First-principles data

r2SCAN+rVV10 predicts that a rhombohedral Sn2NiBa(11-20) slab in R-3m (film thickness 8.7 Å) (remark: doubtful) has a density of states within about 0.2 eV of the Fermi level of 0.609 states/eV per atom.

DFT-r2SCAN gives a cubic InScFr2Cl6(110) slab in Fm-3m (film thickness 7.7 Å) an electron affinity of 2.62 eV.

DFT-HSE06 gives the (10-11) surface of Mn3Fe in P63/mmc (11.5 Å film) a work function of 4.52 eV.

r2SCAN0 predicts that tellurium-site antimony (Sb_{Te}) (7-fold site) in orthorhombic PtNaKTe2 in Cmc2_1 (substitution level 1/12) (remark: doubtful) has a computed widest gap near the Fermi level of 1.654 eV.

DFT-r2SCAN gives a tetragonal Zn2AgPt2(100) slab in P4/mbm (film thickness 11.0 Å) a work function of 4.69 eV.

r2SCAN+D3(BJ) gives a nanosheet of rhombohedral YBr3 in R-3 (3 monolayers) a cleavage energy of 0.17 J/m2.

DFT-HSE06 gives cubic Cu2LiSi in Fm-3m a density of states within about 0.2 eV of the Fermi level of 0.184 states/eV per atom and a mean Fermi velocity of 12.87 10⁵ m/s.

WC predicts that a neutral tungsten-site vacancy (V_{W}) in orthorhombic WY3O7 in C222_1 (calculated in a cell of 44 atoms) has a density of states within about 0.4 eV of the Fermi level of 0.393 states/eV per atom.

DFT-PBEsol gives the (0001) surface of Pt2Ga2Al in P-3m1 (10.3 Å film) a density of states within about 0.2 eV of the Fermi level of 0.229 states/eV per atom.

HSE06+D3(BJ) predicts that a sheet of Ta2Se in P4/nmm (1 layer) has a density of states within about 0.2 eV of the Fermi level of 0.601 states/eV per atom.

PET-MAD-S 1.6 (machine-learned potential) gives rhombohedral IrV3Ti2 in R-3m an elastic constant C44 of 72.82 GPa, a Poisson's ratio (Hill average) of 0.336, a longitudinal speed of sound in a polycrystal of 5.507 km/s, a transverse speed of sound in a polycrystal of 2.740 km/s and an elastic Debye temperature of 370.6 K.

DFT-HSE06 gives a neutral silicon-site vacancy (V_{Si}) in trigonal Al6CoSi2 in P31m (calculated in a cell of 27 atoms) a density of states within about 0.4 eV of the Fermi level of 0.258 states/eV per atom.